| formula | symmetry | system | functional | distance between Sc and its nearest neighbor P in the 0 charge state [Å] | scandium displacement from the lattice site in the 0 charge state [Å] |
|---|---|---|---|---|---|
| tetragonal InAlP2 (indium aluminum phosphide) | P-4m2 | substitutional Sc on the In site (ScIn) | r²SCAN | 2.55 | 0.02 |